* amorphous phase of In-Ga-Zn-O with 4:2:3 cation stoichiometry, Ga atom (bonded to 4 O at 1.80 to 1.86 Å), defect-free, quenched sample 5: r2SCAN (remark: such values missed their lab check; a learned potential made the glass) ⁷¹Ga C_Q 10.0 MHz, η (EFG) 0.37
* HfO2(001) (monoclinic, clean surface), ordered monolayer of the carboxylic acid C19H38O2 (R-COOH → RCOO* + H*, R = octadecyl, H* on a surface anion): BEEF-vdW on rev-vdW-DF2 geometries (remark: not checked against measurements; a small difference, which magnifies errors; at one density or more, includes a rearrangement of the surface) reaction energy per additional molecule as coverage goes from 2.53 to 3.79 nm⁻² (negative if favourable) -2.2 eV
* adsorbed CH3CH2O on Ru(0001): RPBE//rev-vdW-DF2 (remark: the same calculation in rev-vdW-DF2 missed its lab check) formation energy w.r.t. CH4(g) + H2O(g) + H2(g) 1.83 eV
* alpha-Al2O3 (space group R-3c), Li on Al's site, in its lowest form at each charge: HSE06 (remark: not checked against measurements) defect relaxation volume for q = 0 3.8 Å3, strain derivative of the formation energy in charge state 0 under tensile biaxial strain in the (001) plane -155 meV/%, dE_f/dε for uniaxial stress ∥ [100] (ε > 0 in tension, q = 0, min. over orientations) -87 meV/%, dE_f/dε for uniaxial stress ∥ [100] (ε > 0 in tension, q = 0, max. over orientations) -13 meV/%
* amorphous phase of In-Ga-Zn-O with 5:1:6 cation stoichiometry, O atom (bonded to 3 In and 1 Zn; to 2 In and 2 Zn without the defect; 2.50 Å from the defect) at an O vacancy (charge +2; the missing O was bonded to 2 In and 2 Zn; nearest metals Zn at 1.9 Å, In at 2.2 Å, In at 2.3 Å, Zn at 2.6 Å and Ga at 3.2 Å): HSE06 on r²SCAN geometries (remark: such values missed their lab check; a learned potential made the glass; the sign means little, as η is near 1) ¹⁷O NMR quadrupolar coupling parameter C_Q 2.38 MHz
* atomic F on F-precovered Mo(110) (7.1 F/nm²), 1.12 nm² cell: rev-vdW-DF2 (remark: the layer rearranges into a higher form than its reference, and a lower one may exist) shortest F–Mo bond length between adsorbate and surface 2.09 angstrom
* body-centered cubic Sr, r2SCAN structure: r2SCAN v_F (Fermi-surface average) 4.05 ×10⁵ m/s
* free pair of neutral nickel and osmium atoms, lowest electronic state found, relative to the separate atoms: scalar-relativistic LDA (remark: not checked against measurements; lacks spin-orbit coupling, which matters here) pair potential V(r) at r = 1.6 Å 1.697 eV, pair potential V(r) at r = 1.8 Å -2.981 eV, pair potential V(r) at r = 2 Å -4.343 eV
* the gas-phase dissociation Hmmp → CH3OCH2C(CH3)OH + CH3, parent molecule: 1-methoxy-2-methyl-2-propanol: PBE0-D3(BJ)//ωB97X-D3(BJ) (remark: not checked against measurements) BDE at 0 K 3.43 eV
* CdS (space group P63mc, no. 186), intrinsic I_2 fault on the (0001) plane, under 3% compressive strain along the plane's normal, counting the work against that constant stress, repeated every 53 Å: TASK on r²SCAN geometries (remark: not checked against measurements) calculated decrease in band gap 0.048 eV, ΔE_v relative to the perfect crystal 0.013 eV, CBM shift relative to the perfect crystal -0.035 eV
* Ru_Ta defect 4.2 Å beneath the Si-terminated (10-12) surface of TaSi2: rev-vdW-DF2 z(Ru) − z(top atoms of clean surface) -4.19 angstrom, shift of Ru from its lattice site 0.06 angstrom, nearest-neighbor Ru–Si distance 2.55 angstrom, partial charge on Ru from Bader analysis -0.57 e, maximum host-atom displacement Δr_max 0.08 angstrom
* the reaction Ti(N(CH3)2)4* → Ti(CH3NCH2)(N(CH3)2)3* + H* on Si-terminated C49-TiSi2(021) (axes a < c < b): harmonic transition-state theory on RPBE//rev-vdW-DF2 (remark: the reactant is unbound in this method, so this means little) log10 of the forward rate constant in s⁻¹ at 200 °C 2.9, log10 of the forward rate constant in s⁻¹ at 300 °C 4.7, log10 of the forward rate constant in s⁻¹ at 400 °C 6.0
* beta-Si3N4 (space group P63/m), O on N's site next to interstitial O, charge -1, on the N site with 3 Si at 1.73 Å, atom: O with 2 Si at 1.64 Å, part of the defect: PBEsol ΔSCF on r²SCAN geometries (remark: such values missed their lab check) O 1s XPS chemical shift vs. O on the N site (q = +1) -2.68 eV
* SiC (space group P63mc, no. 186), C_Si at the (4,1) SF on (0001), 4H polytype, Zhdanov numbers counted towards the Si face, charge 0: r²SCAN (VASP) relaxation volume at a bulk-like site far from the fault plane -9.6 Å3
* amorphous In-Ga-Zn oxide (In:Ga:Zn = 2:1:2), In atom (neighbours O at 2.00, 2.06, 2.08 and 2.12 Å; nearest metal Ga at 3.15 Å; 2.1 Å from the defect) at an O vacancy (charge +2; the missing O was bonded to 3 In and 1 Zn; nearest metals In at 2.1 Å, Zn at 2.1 Å, In at 2.3 Å, In at 2.7 Å and In at 3.3 Å): r2SCAN (remark: such values missed their lab check, which had only other elements; a learned potential made the glass) C_Q(¹¹⁵In) -295 MHz, η (EFG) 0.77
* gas-phase dissociative electron attachment e⁻ + SiI(NMe2)2 → SiI(NMe2)⁻ + NMe2: PBE0-D3(BJ)//ωB97X-D3(BJ) (remark: not checked against measurements) minimum energy thermochemically required for the reaction at 0 K 1.29 eV
* third transition state for Sc–O bond cleavage in Sc(OH)F(H2O)-OSc(OH)2(H2O) (Sc2O3 cluster model) by H3PO4 in water, 3 further explicit waters, etchant at 1 mol/L, a path on which the metal first binds the new group; at this point: Sc-O breaks: ωB97M-V/SMD//B3LYP-D4 Wiberg bond index (WBI) for the Sc-O bond to the departing group 0.06, IAO atomic charge at the Sc centre 1.43 e, leaving-oxygen IAO charge -0.70 e
* aqueous cleavage of the Sn-O bond of Sn(OH)3-OSn(OH)2CH3 (a cluster model of a tin-oxo resist) by H2O2 (keeping its O-O bond), 3 further explicit waters, etchant at 1 mol/L, a path on which the metal first binds the new group: ωB97M-V/C-PCM//B3LYP-D4 (remark: this method missed its lab check; includes the metal's uptake of water; the metal may hold too few waters; forms with a further bridge, which can be much lower, were left out) Gibbs free energy of the reactant complex relative to the separated reactants at 25 °C -44.3 kJ mol⁻¹, ΔG of TS1 for Sn-O bond formation at 25 °C with respect to the separate reactants -12.7 kJ mol⁻¹, free energy of intermediate 1 (bond not yet cleaved, new ligand other than water bound to the metal) at 25 °C with respect to the separated reactants -47.1 kJ mol⁻¹, Gibbs free energy change from the isolated reactants to the second transition state (involving 2 H transfers) at 25 °C -22.5 kJ mol⁻¹, free energy of intermediate 2, with the bond unbroken and a new non-aqua ligand on the metal centre, relative to the isolated reactants at 25 °C -34.7 kJ mol⁻¹, Gibbs free energy of the product complex relative to the separated reactants at 25 °C 22.1 kJ mol⁻¹
* Gd substituting for Hf paired with an O vacancy at the 180° domain wall on (010) in polar orthorhombic (Pca2₁) Hf0.5Zr0.5O2, with the tetragonal pattern reversed and the polar layers in register, which is locally Pbca, cations ordered in planes that alternate along c, charge +1, defect at (0, 0, 0) and (0.25, -0.25, 0.25) of the non-polar parent's cell, 3-fold O site, one defect per 53 Å² of wall, wall moving with oxygen crossing the cation plane: LDA on r²SCAN+rVV10 geometries (remark: not checked against measurements) pristine-wall migration barrier for the same area of wall 0.766 eV
* gas-phase reaction Zn(mmp)2 → Zn(mmp) + mmp, mmp: 1-methoxy-2-methyl-2-propoxo: PBE0-D3(BJ) (remark: not checked against measurements) bond dissociation enthalpy (BDE) at 298 K 377.1 kJ mol⁻¹, entropy change of the reaction at 298 K and 1 bar 220 J/(mol K)
* Si–N bond-breaking reaction between OH⁻ and a cluster mimicking silicon nitride (Si(NHSiH3)(OH)2-NHSiH3) under aqueous conditions, 3 further explicit waters, etchant at 1 mol/L, associative path: LC-ωPBE-D3(BJ)/SMD//B3LYP-D4 (remark: this method missed its lab check) Gibbs free energy of the reactant complex relative to the separated reactants at 25 °C -10.2 kJ mol⁻¹, ΔG of TS1 for Si-O bond formation at 25 °C with respect to the separate reactants 58.8 kJ mol⁻¹, free energy of intermediate 1 (adduct) at 25 °C with respect to the separated reactants 23.7 kJ mol⁻¹, G_rel of the 2nd TS (H transfer, 25 °C, reference: reactants at infinite separation) 53.5 kJ mol⁻¹, G(INT2, adduct) − G(separated reactants) at 25 °C 39.6 kJ mol⁻¹, G(TS3, Si-N breaking + H transfer) − G(separated reactants) at 25 °C 41.3 kJ mol⁻¹
* an O vacancy in amorphous In-Ga-Zn oxide (In:Ga:Zn = 1:1:2), mean over O sites bonded to 2 In + 1 Ga + 1 Zn: r2SCAN (remark: a learned potential made the glass; not checked against measurements) energy relative to the average O site, charge +2 0.02 eV
* gas-phase dissociation MgCl(SMe)⁺ → MgCl⁺ + SMe: ωB97M-V//ωB97X-D3(BJ) (remark: not checked against measurements) E_diss at 0 K 2.04 eV
* the reaction Al(CH3CH(CH2)CH3)3Cl* + TiCl3* → Al(CH3CH(CH2)CH3)2Cl* + Ti(CH3CH(CH2)CH3)Cl3* on Al-terminated Al3Ti(110): r²SCAN+rVV10//rev-vdW-DF2 (remark: this method puts whole depositions too far uphill; may include the slab's own magnetism) reaction energy for separately adsorbed reactants and products -0.68 eV
* Rh (space group Fm-3m, no. 225), As replacing Rh at the peak of the γ-surface path for a 1/6[11-2] displacement on (111): r2SCAN Bader charge of As at the site nearest the fault plane 0.11 e, d_NN(As), site closest to fault plane 2.609 angstrom, QTAIM charge of As at a site remote from the fault 0.12 e, As nearest-neighbour distance far from the fault plane 2.683 angstrom, relaxation volume at a bulk-like site far from the fault plane 0.9 Å3
* h-BN-like GaN with 33.3% Sc substitution on the cation sublattice, layers constrained to be planar, stress-free, one quasi-random Ga32Sc16N48 cell: r2SCAN a lattice parameter 3.454 angstrom, unit-cell edge c 4.564 angstrom
* Ta (space group Im-3m, no. 229), O interstitial defect: LAK + defect scattering theory residual resistivity per atomic percent in the dilute limit 5.14 μΩ cm per at.%
* the aqueous cleavage of the Si-C bond of Si(OH)3-CH2OH (a cluster model of a low-k film, as made or after a plasma) by water, 3 further explicit waters, in pure water, associative path: ωB97M-V/SMD//B3LYP-D4 (remark: this method missed its lab check) Gibbs free energy of the reactant complex relative to the separated reactants at 25 °C 12.3 kJ mol⁻¹, relative Gibbs energy of the intermediate adduct (25 °C, separated reactants taken as zero) 86.5 kJ mol⁻¹, free energy of the second transition state (Si–C bond breaking and hydrogen transfer) relative to the isolated reactants at 25 °C 169.2 kJ mol⁻¹, Gibbs free energy of the product complex relative to the separated reactants at 25 °C -102.3 kJ mol⁻¹
* PO2Cl → POCl + O (gas phase): PBE0-D3(BJ)//ωB97X-D3(BJ) (remark: not checked against measurements) BDE at 0 K 4.83 eV
* gaseous AlCl3(C2H4), name: trichloro(ethylene)aluminium: ωB97M-V//ωB97X-D3(BJ) energy change of the anion on relaxation from the neutral geometry -1.68 eV
* ReF6 adsorbed on α-cristobalite SiO2(101) with 4.9 single silanols per nm², coverage 0.61 per nm², intact: ωB97M-V//r²SCAN+rVV10 (remark: the same calculation in r2SCAN+rVV10 missed its lab check) adsorption energy, negative when adsorption is favourable -0.37 eV
* BaRhGe3 (space group I4mm), r2SCAN structure: r²SCAN + spin-orbit coupling ballistic-limit conductance per cross-sectional area, current crossing the (001) plane 0.401 ×10¹⁵ S/m², ballistic-limit conductance per cross-sectional area, current crossing the (100) plane 0.341 ×10¹⁵ S/m², ballistic-limit conductance per cross-sectional area, current crossing the (110) plane 0.332 ×10¹⁵ S/m², ballistic-limit conductance per cross-sectional area, current crossing the (101) plane 0.368 ×10¹⁵ S/m², ballistic-limit conductance per cross-sectional area, current crossing the (111) plane 0.346 ×10¹⁵ S/m²